Simulation summary

| compound | system | functional | remark | ECN_av(Dy) | average Dy bond length [Å] | ⟨q$_{Bader}$⟩ of Dy [e] | distance between the two closest Dy atoms [Å] | minimum Dy–oxygen vacancy separation [Å] | change in bond vectors far from the dopant atoms (mean) [Å] |
|---|---|---|---|---|---|---|---|---|---|
| unsupported (100) nanosheet comprising 6 cationic layers of orthorhombic Pca21-Hf$_{0.5}$Zr$_{0.5}$O$_2$ | polar axis along c, Hf and Zr occupying alternate planes, 1×2 surface supercell, bare, 2 Dy dopant(s) on Hf sites + 1 O vacancy per 51 Å², dopants in the central layers of the film | r2SCAN+rVV10 | not checked against measurements; the doped film is only metastable | 6.0 | 2.231 | 2.08 | 3.70 | 2.09 | 0.13 |